Computed values

* ScB5N6 (P3m1): r²SCAN+D3(BJ)-ATM+SOC (remark: doubtful) electronic density of states near the Fermi level (within about 0.4 eV) 0.099 states/eV per atom
* TaNbN2 (No. 156), at 10 GPa: GGA-PBEsol electronic density of states near the Fermi level (within about 0.4 eV) 0.297 states/eV per atom
* MnFe2Pd4Ni5 (No. 25), +2.4% biaxial strain in the (100) plane: GGA-PBEsol electronic density of states near the Fermi level (within about 0.4 eV) 0.792 states/eV per atom, spin polarization P close to the Fermi level -43.51 %, maximum local spin moment 3.694 Bohr magnetons, E_strain 10.25 meV/atom, ⟨σ∥⟩ (tension positive) 5.237 GPa
* TaWS2Se2 (No. 156), +1% biaxial strain in the (0001) plane: r²SCAN+D3(BJ) electronic density of states near the Fermi level (within about 0.4 eV) 0.321 states/eV per atom, E_strain 3.027 meV/atom, ⟨σ∥⟩ (tension positive) 2.507 GPa
* ZrTi2SnS8 (C2/m), +3% uniaxial strain along [100]: PBE+D3(BJ) electronic density of states near the Fermi level (within about 0.4 eV) 0.146 states/eV per atom, E_strain 1.550 meV/atom, applied uniaxial stress (σ > 0 for tension) 0.906 GPa
* TiSiGe (No. 12), -1.2% biaxial strain in the (001) plane: revTPSS electronic density of states near the Fermi level (within about 0.4 eV) 0.300 states/eV per atom
* Sn3SiS8 (No. 47): GGA-PBE electronic density of states near the Fermi level (within about 0.4 eV) 0.150 states/eV per atom
* MgAl3B8 (No. 69): DFT-LDA electronic density of states near the Fermi level (within about 0.4 eV) 0.108 states/eV per atom
* TaNbVN3 (P3m1), at 2 GPa: GGA-PBEsol electronic density of states near the Fermi level (within about 0.4 eV) 0.304 states/eV per atom
* monoclinic Nb6C5, +2.4% biaxial strain in the (001) plane, other dimensions held: AM05 electronic density of states near the Fermi level (within about 0.4 eV) 0.360 states/eV per atom
* TaSi2C3 (No. 156): AM05 (remark: doubtful) electronic density of states near the Fermi level (within about 0.4 eV) 0.204 states/eV per atom
* Ta2WMoSe8 (P3m1), +3% biaxial strain in the (0001) plane, other dimensions held: DFT-LDA (remark: doubtful) electronic density of states near the Fermi level (within about 0.4 eV) 0.361 states/eV per atom